When a slab model of the orthorhombic Pca21 Hf0.5Zr0.5O2 (010) surface (free-standing, 6 cation layers) ([001] polar axis, layer-by-layer Hf/Zr ordering, biaxial strain ε = -1.5%, adsorbate-free) is calculated with r2SCAN+rVV10 (remark: not checked against measurements), the mean metal–ligand bond distance ⟨d⟩ in metal layer 1 numbered from the surface and averaged over the two faces is 2.081 Å, the mean metal–ligand bond distance ⟨d⟩ in metal layer 2 numbered from the surface and averaged over the two faces is 2.126 Å and the mean metal–ligand bond distance ⟨d⟩ in metal layer 3 numbered from the surface and averaged over the two faces is 2.133 Å.

When a free-standing (112)-oriented anatase TiO2 film (I41/amd, 6 cation layers thick) (1 O replaced by 2 Cl apiece on each surface per 29 Å² cell) is calculated with r2SCAN+rVV10 (remark: not checked against measurements), the mean metal–ligand bond distance ⟨d⟩ in metal layer 1 numbered from the surface and averaged over the two faces is 1.989 Å, the mean metal–ligand bond distance ⟨d⟩ in metal layer 2 numbered from the surface and averaged over the two faces is 1.942 Å and the mean metal–ligand bond distance ⟨d⟩ in metal layer 3 numbered from the surface and averaged over the two faces is 1.944 Å.

We ran r2SCAN+rVV10 on a freestanding rutile-type GeO2 (P42/mnm) nanosheet with (110) faces and a thickness of 4 cation layers (2 by 1 cell, each surface having taken up 1 NH3 for every 36 Å²) (remark: not checked against measurements) and found that its mean metal–ligand bond distance ⟨d⟩ in metal layer 1 numbered from the surface and averaged over the two faces is 1.886 Å and its mean metal–ligand bond distance ⟨d⟩ in metal layer 2 numbered from the surface and averaged over the two faces is 1.887 Å.

When a freestanding ZrO2 membrane with (-111) faces and 5 cation layers, derived from the monoclinic P21/c polymorph (2-by-1 cell, both faces clean) is calculated with r2SCAN+rVV10 (remark: not checked against measurements), the mean metal–ligand bond distance ⟨d⟩ in metal layer 1 numbered from the surface and averaged over the two faces is 2.123 Å, the mean metal–ligand bond distance ⟨d⟩ in metal layer 2 numbered from the surface and averaged over the two faces is 2.143 Å and the mean metal–ligand bond distance ⟨d⟩ in metal layer 3 numbered from the surface and averaged over the two faces is 2.142 Å.

We ran r2SCAN+rVV10 on a slab model of the orthorhombic Pca21 HfO2 (110) surface (free-standing, 8 cation layers) (c as the polar axis, uptake of 3 HCl per surface in a 36 Å² cell) (remark: not checked against measurements; some molecules are loosely bound and turn easily; sensitive to the arrangement of H) and found that its mean nearest-neighbor cation–anion distance in cation layer 1 from the face with higher E_vac is 2.209 Å, its mean nearest-neighbor cation–anion distance in cation layer 2 from the face with higher E_vac is 2.135 Å, its mean nearest-neighbor cation–anion distance in cation layer 3 from the face with higher E_vac is 2.129 Å, its mean nearest-neighbor cation–anion distance in cation layer 4 from the face with higher E_vac is 2.127 Å, its mean nearest-neighbor cation–anion distance in cation layer 5 from the face with higher E_vac is 2.127 Å and its mean nearest-neighbor cation–anion distance in cation layer 6 from the face with higher E_vac is 2.129 Å.

We ran r2SCAN+rVV10 on a free-standing (10-11) film of 3 cation layers cut from hexagonal (P-3m1) La2O3 (orientation given in the axes of a 3.9 × 3.9 × 6.1 Å cell, both faces clean) (remark: not checked against measurements; the film left that phase as it relaxed, and what it became depends on the search) and found that its mean nearest-neighbor cation–anion distance in cation layer 1 from the face with higher E_vac is 2.401 Å, its mean nearest-neighbor cation–anion distance in cation layer 2 from the face with higher E_vac is 2.461 Å and its mean nearest-neighbor cation–anion distance in cation layer 3 from the face with higher E_vac is 2.296 Å.

When a free-standing (001) film of 6 cation layers cut from θ (C2/m) Al2O3 (indexed on a 11.8 × 2.9 × 5.6 Å cell, 2×1 cell, with 1 H2O taken up on each face per 34 Å² cell) is calculated with r2SCAN+rVV10 (remark: not checked against measurements), the mean metal–ligand bond distance ⟨d⟩ in metal layer 1 numbered from the surface and averaged over the two faces is 1.860 Å, the mean metal–ligand bond distance ⟨d⟩ in metal layer 2 numbered from the surface and averaged over the two faces is 1.850 Å and the mean metal–ligand bond distance ⟨d⟩ in metal layer 3 numbered from the surface and averaged over the two faces is 1.850 Å.

We ran r2SCAN+rVV10 on a free-standing (11-20) film of 16 cation layers cut from wurtzite (P63mc) GaN (bare) (remark: not checked against measurements) and found that its mean metal–ligand bond distance ⟨d⟩ in metal layer 1 numbered from the surface and averaged over the two faces is 1.869 Å, its mean metal–ligand bond distance ⟨d⟩ in metal layer 2 numbered from the surface and averaged over the two faces is 1.945 Å, its mean metal–ligand bond distance ⟨d⟩ in metal layer 3 numbered from the surface and averaged over the two faces is 1.954 Å, its mean metal–ligand bond distance ⟨d⟩ in metal layer 4 numbered from the surface and averaged over the two faces is 1.947 Å, its mean metal–ligand bond distance ⟨d⟩ in metal layer 5 numbered from the surface and averaged over the two faces is 1.948 Å and its mean metal–ligand bond distance ⟨d⟩ in metal layer 6 numbered from the surface and averaged over the two faces is 1.948 Å.

When an unsupported (001) nanosheet of 4 cation layers taken from the Pbcn polymorph of SnO2 (isostructural with α-PbO2) (orientation given in the axes of a 4.7 × 5.7 × 5.2 Å cell, both faces clean) is calculated with r2SCAN+rVV10 (remark: not checked against measurements; it may have no barrier to the lower form; only metastable), the mean nearest-neighbor cation–anion distance in cation layer 1 from the face with higher E_vac is 2.044 Å, the mean nearest-neighbor cation–anion distance in cation layer 2 from the face with higher E_vac is 2.057 Å, the mean nearest-neighbor cation–anion distance in cation layer 3 from the face with higher E_vac is 2.063 Å and the mean nearest-neighbor cation–anion distance in cation layer 4 from the face with higher E_vac is 2.041 Å.